Simulation summary

| Crystal | Method | Remark | Result |
|---|---|---|---|
| gas-phase electron-impact dissociative ionization e + SnHI3 → SnI3⁺ + H + 2e | B2GP-PLYP-D3(BJ)//ωB97X-D3(BJ) | not checked against measurements | thermochemical threshold energy at 0 K 10.18 eV |
| homogeneous gas reaction WCl5 + SiCl3 → WCl4 + SiCl4 (abstraction route) | ωB97X-D3(BJ) | - | Hirshfeld charge on the W in the first product 0.48 e; Si-Cl distance (new bond in the second product) 2.02 Å; Si-Cl Mayer bond order (new bond in the second product) 1.25; Hirshfeld charge on the Si in the second product 0.34 e |